Simulation summary

With r²SCAN, we obtain for the 197Au Mössbauer spectrum of BaAuIn4 [Cmcm] an Au quadrupole splitting of -0.22 mm/s, an Au-site V_zz of -1.86 ×10²¹ V/m² and an asymmetry parameter of the electric field gradient at Au of 0.84.
With r²SCAN, we obtain for iridium-193 Mössbauer spectra of YIrAl₂ [Cmcm, #63] an Ir quadrupole splitting of -1.17 mm/s, an Ir-site V_zz of -7.08 ×10²¹ V/m² and an asymmetry parameter of the electric field gradient at Ir of 0.69.
Calculations on iridium-193 Mössbauer spectra of La₆Rh₂IrPt [R3, #146] with r²SCAN yield an Ir quadrupole splitting of -1.46 mm/s, an Ir-site V_zz of -9.48 ×10²¹ V/m² and an asymmetry parameter of the electric field gradient at Ir of 0.00.
Calculations on gold-197 Mössbauer spectra of La₂AuTe [Cmcm, #63] with r2SCAN+rVV10 yield an Au quadrupole splitting of 1.52 mm/s, an Au-site V_zz of 14.3 ×10²¹ V/m² and an asymmetry parameter of the electric field gradient at Au of 0.17.
Calculations on iridium-193 Mössbauer spectra of Li₂IrCuH₆ [P3̄m1, #164] with r²SCAN yield an Ir quadrupole splitting of 1.15 mm/s, an Ir-site V_zz of 7.48 ×10²¹ V/m² and an asymmetry parameter of the electric field gradient at Ir of 0.00.
Calculations on iridium-193 Mössbauer spectra of SrYIrO₆ [P3̄1c, #163] with r²SCAN yield an Ir quadrupole splitting of 1.57 mm/s, an Ir-site V_zz of 10.2 ×10²¹ V/m² and an asymmetry parameter of the electric field gradient at Ir of 0.00.
Calculations on iridium-193 Mössbauer spectra of LiAg₃Ir₂O₆ [C2/m, #12] with r²SCAN yield an Ir quadrupole splitting of -0.72 mm/s, an Ir-site V_zz of -4.27 ×10²¹ V/m² and an asymmetry parameter of the electric field gradient at Ir of 0.74.
With r²SCAN, we obtain for gold-197 Mössbauer spectra of MnPd₅Au₂ [Pbam, #55] an Au quadrupole splitting of -0.46 mm/s, an Au-site V_zz of -4.27 ×10²¹ V/m² and an asymmetry parameter of the electric field gradient at Au of 0.21.
With r²SCAN, we obtain for iridium-193 Mössbauer spectra of Y₂IrGe₂ [P4/mbm, #127] an Ir quadrupole splitting of -0.23 mm/s, an Ir-site V_zz of -1.52 ×10²¹ V/m² and an asymmetry parameter of the electric field gradient at Ir of 0.00.
With r²SCAN, we obtain for iridium-193 Mössbauer spectra of Y₂Ru₃Ir [P6₃/mmc, #194] an Ir quadrupole splitting of -2.37 mm/s, an Ir-site V_zz of -15.3 ×10²¹ V/m² and an asymmetry parameter of the electric field gradient at Ir of 0.00.
With r2SCAN+rVV10, we obtain for gold-197 Mössbauer spectra of NaAu₂Sb₂ [C2/m, #12] an Au quadrupole splitting of 2.90 mm/s, an Au-site V_zz of 25.0 ×10²¹ V/m² and an asymmetry parameter of the electric field gradient at Au of 0.76.
Calculations on iridium-193 Mössbauer spectra of La₈IrGe₂ [C2/m, #12] with r²SCAN yield an Ir quadrupole splitting of 1.85 mm/s, an Ir-site V_zz of 10.5 ×10²¹ V/m² and an asymmetry parameter of the electric field gradient at Ir of 0.96.
Calculations on gold-197 Mössbauer spectra of Ag₅AuTe₆ [P1̄, #2] with r2SCAN+rVV10 yield an Au quadrupole splitting of 2.60 mm/s, an Au-site V_zz of 23.7 ×10²¹ V/m² and an asymmetry parameter of the electric field gradient at Au of 0.47.
With r²SCAN, we obtain for gold-197 Mössbauer spectra of CaAu₂Ga [R3̄m, #166] an Au quadrupole splitting of 2.20 mm/s, an Au-site V_zz of 20.7 ×10²¹ V/m² and an asymmetry parameter of the electric field gradient at Au of 0.00.
Calculations on the 197Au Mössbauer spectrum of Ir3AuZn4 [I4/mmm] with r²SCAN yield an Au quadrupole splitting of -0.01 mm/s, an Au-site V_zz of -0.097 ×10²¹ V/m² and an asymmetry parameter of the electric field gradient at Au of 0.00.
With r²SCAN, we obtain for gold-197 Mössbauer spectra of Ag₅Au₂Bi [Immm, #71] an Au quadrupole splitting of 0.37 mm/s, an Au-site V_zz of 3.07 ×10²¹ V/m² and an asymmetry parameter of the electric field gradient at Au of 0.90.